Compound & Case & Theory & Remark & Result \\
\hline
(2×1) Si0.5Ge0.5(100) with one hydrogen atom chemisorbed on each atom of the surface dimers & etch step (*Ge)2(*SiH)Ge• + HF(g) → (*Ge)2(*SiH)GeF + H(g) (the dangling bond taking F from HF), 1.22 nm² cell & r²SCAN+rVV10 & one random arrangement of the alloy & change in zero-point energy from isolated reactants to isolated products -0.19 eV \\
H-passivated GaN(000-1), except at the reaction site & reaction SiH3* + H* → SiH4(g) (recombinative desorption) at two neighbouring top atoms (N-SiH3 and N-H), H on three top atoms in four, 1.05 nm² cell & r²SCAN+rVV10 & - & ZPE(separated products) − ZPE(initial state) -0.21 eV \\